First-principles data

Within DFT (LDA), Li8Te3S [Pm-3m] is found to have an average high-frequency dielectric constant of 4.861, a static refractive index n(0) averaged over directions of 2.205 and a ne − no of 0.000.

The point defect V(As)^{0} (site 1 of 4) in Ga4BAs4Sb [R3m] (simulation box of 40 atoms) was studied in r2SCAN+D3(BJ) (remark: doubtful: the moment doesn't fit the electron count, so bands are partly filled on this k-mesh), where its calculated E_LUMO − E_HOMO equals 0.000 eV.

The (1 0 0) face of TaNi7As2 [I4/mmm] (5.5 Å thin film) was studied in DFT-PBEsol, where its surface energy equals 2.0 J m-2.

CaHF [Pmc21] was studied in DFT-HSE06, where its avg. distance from H to its 3 NNs equals 2.348 Å.

NiCuAl [I4mm] was studied in DFT-PBEsol, where its near-Fermi-level density of states (DOS, window half-width ≈ 0.4 eV) equals 0.463 states/eV per atom.

A sheet of Mo2ReSSe5 [Cm] (2 layers) was studied in r2SCAN+D3(BJ), where its near-Fermi-level density of states (DOS, window half-width ≈ 0.2 eV) equals 0.561 states/eV per atom.

Within DFT (LDA), the (100) surface of SrMgSn [Pnma] (12.1 Å film) (remark: doubtful: it includes the strain energy of another functional's geometry) is found to have a surface energy of 1.0 J m-2.

Within DFT-r2SCAN, Ru2IrCo2 [Cm] is found to have a near-Fermi-level density of states (DOS, window half-width ≈ 0.4 eV) of 1.123 states/eV per atom, a spin polarization near the Fermi level of -18.79 % and a largest atomic spin magnetic moment of 1.872 μB.

Within DFT-HSE06, the (010) surface of LuWO4 [P2/c] (16.4 Å film) is found to have a near-Fermi-level density of states (DOS, window half-width ≈ 0.2 eV) of 0.137 states/eV per atom.

The point defect Zn(Ga) in Pt4GaSi [P4/mmm] (1-in-4 replacement) was studied in HISS, where its near-Fermi-level density of states (DOS, window half-width ≈ 0.4 eV) equals 0.156 states/eV per atom.

The (0 1 0) face of MgHgSe2 [Cm] (4.3 Å thin film) was studied in DFT-r2SCAN, where its calculated min. direct gap equals 2.283 eV.

Within DFT-PBEsol, a film, in (100) orientation, of MgHf2Ni2 (~7 Å thick, indexed on the ordered crystal's axes) is found to have a work function φ of 4.0 eV.

The point defect V(In)^{0} (site 1 of 2) in In2Ga3P4Sb [P1] (simulation box of 30 atoms) was studied in HISS (remark: doubtful), where its total spin moment ms of the cell equals 1 μB.

Within PBEsol+U+SOC, GdNiO3 [R-3c] is found to have a near-Fermi-level density of states (DOS, window half-width ≈ 0.4 eV) of 0.341 states/eV per atom, a largest atomic spin magnetic moment of 6.815 μB and a maximum absolute m_orb over all atomic sites of 0.023 μB.

The point defect Zn(In) (5-fold site) in BaIrPdIn2 [Cmme] (1-in-12 replacement) was studied in PET-OMat-S (machine-learned potential), where its substitutional energy equals 0.1 eV.

The (11-20) face of SrAl2 [P6/mmm] (6.9 Å thin film) was studied in DFT-PBEsol, where its ⟨dNN⟩ equals 2.875 Å, its film thickness (nucleus to nucleus) equals 4.806 Å and its shortest nearest-neighbor distance equals 2.613 Å.